According to PBEsol, Rb2NaLiBr4 in P4mm has a hole mass (harmonic mean over directions) of 0.928 m_e and a highest zone-centre vibration of the computed cell of 330.9 cm⁻¹.
At the r2SCAN level, RbKTl2Cl4 in P2/m (remark: doubtful) shows a hole mass (harmonic mean over directions) of 1.862 m_e.
According to r2SCAN, Cd4ZnSe2Te3 in Imm2 has a hole mass (harmonic mean over directions) of 0.243 m_e.
According to HSE06+D3(BJ), YSc3S6 in Cm has a hole mass (harmonic mean over directions) of 0.904 m_e, a shear modulus (Hill average) of 23.25 GPa, a Young's modulus (Hill average) of 59.97 GPa, a highest zone-centre vibration of the computed cell of 370.1 cm⁻¹, an energy of mixing from Sc2S3 and Y2S3 in the P-3m1 structure of 15.62 meV/atom and a Poisson's ratio (Hill average) of 0.289.
According to r2SCAN, ScNaTe2 in R3m (remark: doubtful) has a hole mass (harmonic mean over directions) of 0.333 m_e.
According to PBEsol, Cd2MgSeTe2 in Cm has a hole mass (harmonic mean over directions) of 0.238 m_e, a shear modulus (Hill average) of 13.68 GPa, a Young's modulus (Hill average) of 37.07 GPa, a Poisson's ratio (Hill average) of 0.355 and a longitudinal speed of sound in a polycrystal of 3.450 km/s.
According to HISS, Ba2AgSbO6 in I4/m (remark: doubtful) has a hole mass (harmonic mean over directions) of 1.717 m_e.
At the HSE06 level, K2AuAs in Cmcm (remark: doubtful) shows a hole mass (harmonic mean over directions) of 1.344 m_e.
According to TASK, Sn3ZnSeTe3 in Amm2 has a hole mass (harmonic mean over directions) of 0.114 m_e.
According to SCAN+rVV10, Ga2TeS in C2/m has a hole mass (harmonic mean over directions) of 0.321 m_e.
At the MS1 level, Zn2ZrO4 in Pbam shows a hole mass (harmonic mean over directions) of 1.558 m_e.
According to TASK, SrAl2C2 in P-3m1 has a hole mass (harmonic mean over directions) of 0.475 m_e.
According to r²SCAN+SOC, Sc4In3N7 in R3m has a hole mass (harmonic mean over directions) of 0.431 m_e.
According to r2SCAN, HgMgZnS3 in Cm has a hole mass (harmonic mean over directions) of 0.466 m_e, a highest zone-centre vibration of the computed cell of 362.0 cm⁻¹ and an energy of mixing from HgZn2S3 and HgMg2S3 in the R3m structure of 5.597 meV/atom.
According to PBEsol, BaSr2CdTe4 in P2/m has a hole mass (harmonic mean over directions) of 0.274 m_e, a shear modulus (Hill average) of 15.78 GPa, a Young's modulus (Hill average) of 41.22 GPa, a Poisson's ratio (Hill average) of 0.306 and a longitudinal speed of sound in a polycrystal of 3.216 km/s.
According to vdW-DF2, W2STeSe2 in Cm has a hole mass (harmonic mean over directions) of 0.993 m_e and an energy of mixing from W2STe3 and W2SSe3 in the P3m1 structure of 6.383 meV/atom.
According to LAK, In4AlP5 in I-4m2 has a hole mass (harmonic mean over directions) of 0.277 m_e.
According to PBEsol, Cd7HgTe8 in P3m1 has a hole mass (harmonic mean over directions) of 0.126 m_e, a shear modulus (Hill average) of 13.69 GPa, a Young's modulus (Hill average) of 36.97 GPa, an elastic constant C11 of 60.66 GPa and an elastic constant C12 of 34.29 GPa.
At the rev-vdW-DF2 level, TaSe2H in R3m shows a hole mass (harmonic mean over directions) of 1.081 m_e, a shear modulus (Hill average) of 32.86 GPa, a Young's modulus (Hill average) of 81.08 GPa, an elastic constant C11 of 202.2 GPa and an elastic constant C12 of 55.77 GPa.
According to PBEsol, Ca3GeF2 in Cmcm has a hole mass (harmonic mean over directions) of 0.336 m_e, a shear modulus (Hill average) of 25.95 GPa, a Young's modulus (Hill average) of 65.35 GPa, a Poisson's ratio (Hill average) of 0.259 and a longitudinal speed of sound in a polycrystal of 5.131 km/s.
According to BLYP, Na2In3Br2Cl3 in Cm (remark: doubtful) has a hole mass (harmonic mean over directions) of 1.953 m_e.
At the PBEsol level, In2AlGaSe4 in P1 (remark: doubtful) shows a hole mass (harmonic mean over directions) of 0.511 m_e.
According to PBEsol, BSiAsN4 in R3 has a hole mass (harmonic mean over directions) of 1.273 m_e, a shear modulus (Hill average) of 62.13 GPa, a Young's modulus (Hill average) of 167.9 GPa, an elastic constant C11 of 377.2 GPa and an elastic constant C12 of 107.9 GPa.
At the WC level, Li2CaSi in F-43m (remark: doubtful: the gap is so narrow that the bands may be inverted) shows a hole mass (harmonic mean over directions) of 0.620 m_e.
According to r2SCAN, BePbS2 in Pmc2_1 (remark: doubtful) has a hole mass (harmonic mean over directions) of 0.922 m_e.
At the LDA level, Cd2Si2P3As in C2 shows a hole mass (harmonic mean over directions) of 0.222 m_e.
At the PBEsol level, GaB5P6 in P31m shows a hole mass (harmonic mean over directions) of 0.337 m_e, a shear modulus (Hill average) of 129.1 GPa, a Young's modulus (Hill average) of 300.9 GPa, a highest zone-centre vibration of the computed cell of 798.1 cm⁻¹, an energy of mixing from GaP and BP in the P63mc structure of 97.66 meV/atom and a Poisson's ratio (Hill average) of 0.166.
According to r2SCAN, Li2Ta3Nb3O16 in C2 has a hole mass (harmonic mean over directions) of 1.883 m_e, a highest zone-centre vibration of the computed cell of 903.8 cm⁻¹ and an energy of mixing from LiTa3O8 and LiNb3O8 in the C2/c structure of 0.600 meV/atom.
At the PBEsol level, Pb7STe6 in R-3m shows a hole mass (harmonic mean over directions) of 0.111 m_e, a shear modulus (Hill average) of 27.44 GPa, a Young's modulus (Hill average) of 68.80 GPa, an elastic constant C11 of 81.79 GPa and an elastic constant C12 of 22.27 GPa.
According to PBEsol, Cu2CdTiS4 in I-42m (remark: doubtful) has a hole mass (harmonic mean over directions) of 1.021 m_e.
At the PBEsol level, Au2CuPS4 in I-4 (remark: doubtful: the gap is so narrow that the bands may be inverted) shows a hole mass (harmonic mean over directions) of 0.680 m_e.
At the r²SCAN+D3(BJ)-ATM level, Ca2Zn2AsS2Cl in Imm2 shows a hole mass (harmonic mean over directions) of 0.791 m_e.